Calculated properties

[vdW-DF3-opt2] tetragonal Cu2 In1 Pd2 Sn1 (I4mm), (110) biaxial strain, ε = +1.6%: density of states within about 0.2 eV of the Fermi level = 0.390 states/eV per atom
[DFT-PBEsol] monoclinic Br3 N1 Y2 (C2/m): static dielectric constant = 8.1
[DFT-HSE06] L12 Fe3Ga (Pm-3m): density of states within about 0.2 eV of the Fermi level = 0.518 states/eV per atom, spin polarisation near the Fermi level = -51.02 %, largest spin moment on one atom = 2.929 μB; vs experiment: Fe3Ga (Fm-3m): ordered moment 1.5 μB (for Fe, 298 K, site A)
[HISS] rhombohedral Al1 As7 Ga5 In1 (R3m): calculated band gap = 1.44 eV
[DFT-PBEsol] tetragonal Ag1 Ba1 N2 (P4/mmm) (remark: without LO-TO splitting): highest zone-center phonon frequency = 526 cm-1
[DFT-PBEsol] cubic Co3 Fe1 Mn4 (Im-3m) (remark: without LO-TO splitting): highest zone-center phonon frequency = 321 cm-1
[DFT (LDA)] BeCd2HgTe4 (I-42m): formation energy = -0.29 eV/atom
[DFT-r2SCAN] trigonal C4 Hf1 Mo1 Si2 (P3m1): formation energy = 0.00 eV/atom
[SOGGA] trigonal ordered Sn0.5Ge1.5C (P3m1), under an applied pressure of 5 GPa: density of states within about 0.2 eV of the Fermi level = 0.210 states/eV per atom
[MACE-MPA-0 (machine-learned potential)] BaIn2Te2Se2 (C2): formation energy = -0.90 eV/atom
[DFT (LDA)] tetragonal C1 Ge4 Sn1 (I-4m2), under an applied pressure of 2 GPa: density of states within about 0.2 eV of the Fermi level = 0.153 states/eV per atom
[DFT-HSE06] orthorhombic C2 Co1 Lu1 (Amm2), applied [001]–[010] shear of +0.75%: lowest optical phonon at the zone centre (negative if imaginary) = 163.6 cm⁻¹